Calculated properties

With ωB97M-V//ωB97X-D3(BJ), we obtain for gaseous Al(OAc)2 (name: bis(acetato)aluminium) a contribution of aluminum 3s atomic orbitals to the molecular orbital that loses an electron on vertical ionization of 41 %, a contribution of aluminum 3p atomic orbitals to the molecular orbital that loses an electron on vertical ionization of 34 %, a contribution of oxygen 2p atomic orbitals to the molecular orbital that loses an electron on vertical ionization of 12 %, a fraction of the orbital vacated by vertical ionization not spanned by the occupied free-atom shells of 7 % and an rms radius of the orbital vacated by ionization without geometry relaxation of 1.8 Å.
Calculations on gaseous AlCl2 (name: aluminium dichloride) with ωB97M-V//ωB97X-D3(BJ) yield a contribution of aluminum 3s atomic orbitals to the molecular orbital that loses an electron on vertical ionization of 48 %, a contribution of chlorine 3p atomic orbitals to the molecular orbital that loses an electron on vertical ionization of 26 %, a contribution of aluminum 3p atomic orbitals to the molecular orbital that loses an electron on vertical ionization of 19 %, a fraction of the orbital vacated by vertical ionization not spanned by the occupied free-atom shells of 6 % and an rms radius of the orbital vacated by ionization without geometry relaxation of 1.8 Å.